With MACE-MPA-0 (machine-learned potential), we obtain for tetragonal BaZnPb2 [I4/mmm] a single-crystal elastic constant C44 of 14.63 GPa, a Poisson's ratio (Hill) of 0.313, a speed of sound (longitudinal, polycrystalline) of 2.332 km/s, a transverse sound velocity vt of the polycrystalline aggregate of 1.217 km/s and a θD^el of 128.8 K.
With sX-LDA, we obtain for trigonal TiWS3Se [P3m1] (on the lattice of NbWS3Se) a calculated band gap of 0.00 eV.
With r2SCAN meta-GGA, we obtain for rock-salt gallium(II) telluride [Fm-3m] a mean density of states in a window of roughly ±0.2 eV centred on EF of 0.384 states/eV per atom and an average vF of 11.69 10⁵ m/s.
With GW (G0W0@HSE06), we obtain for NaIn3Sb2Te2 [P-4m2] (on the lattice of AgIn3Sb2Te2) a calculated direct gap Eg,dir of 1.351 eV.